First-principles data

Cs2Ag2ZrS3Se (P1); HSE06; calculated widest gap near the Fermi level: 2.924 eV; calculated gap between filled and empty levels: 2.924 eV